First-principles data

Formula	Symmetry	System	Method	Remark	Result
cubic PtBiSe	P213	Pb_{Bi}, 1 in 8	r²SCAN	-	lattice constant a 6.497 Å; mean distance from the doped site to its 4 nearest neighbours 2.779 Å; change in volume per atom -0.341 %
hexagonal BaNi3Zn2	P6/mmm	Ga_{Zn}, 16.7% Ga	r2SCAN+rVV10	-	density of states within about 0.4 eV of the Fermi level 0.460 states/eV per atom
monoclinic TaSn3SSe7	Pm	neutral v_{Se} (site 3 of 7), 24-atom cell, from the pure elements	SevenNet-l3i5 (machine-learned potential)	doubtful: it includes the strain energy of another functional's geometry	formation energy 0.9 eV
Li4SnPbS4Se2	Cm	-	HSE	-	hole mass (harmonic mean over directions) 0.844 m_e; energy of mixing from Li2SnS2Se and Li2PbS2Se in the Cmc21 structure -0.146 meV/atom
trigonal Nb4MoCN4	P3m1	neutral N_{C}, 40-atom cell, from the pure elements	GGA-PBEsol	-	formation energy -1.2 eV
trigonal CdZnS2	P3m1	-	HSE	-	computed widest gap near the Fermi level 2.555 eV; computed gap between filled and empty levels 2.555 eV
trigonal Sc3NiGa3Si2	P31m	neutral v_{Si}, 27-atom cell, from the pure elements	GGA-PBEsol	-	formation energy 1.4 eV
tetragonal RhPd8	I4/mmm	-	r²SCAN	-	density of states within about 0.4 eV of the Fermi level 1.739 states/eV per atom
ZrTiNi2Ge2	R3m	(11-20) surface, 8.1 Å film	r²SCAN	-	electron affinity 3.9 eV
monoclinic LiYW2O8	P2/c	neutral v_{Li}, 48-atom cell, from the pure elements	HSE	doubtful: it includes the strain energy of another functional's geometry	formation energy 6.3 eV
trigonal La6Ni2In2SbS13	P3	-	SOGGA	not the ground state	largest spin moment on one atom 1.155 μB
tetragonal Sc2MoGa5	I4mm	(100) facet, 9.2 Å film	r²SCAN	-	surface energy 1.4 J/m2
orthorhombic TaMo2BC	Pmc21	-	r²SCAN	-	density of states within about 0.4 eV of the Fermi level 0.485 states/eV per atom
CuZn2Al	-	(100) film, about 9 Å thick (on the ordered crystal's own axes), with Au for the outermost Al	MS-PBEl	doubtful	density of states within about 0.2 eV of the Fermi level 0.263 states/eV per atom
orthorhombic CsK2Br3	Immm	(010) facet, 10.3 Å film	r²SCAN	-	electron affinity 1.1 eV
Au5Ag4Zn4	P-1	neutral Ag-on-Au antisite (next to 3 Ag, 4 Au and 5 Zn), 26-atom cell, from the pure elements	vdW-DF3-opt1	doubtful: it includes the strain energy of another functional's geometry	formation energy 0.2 eV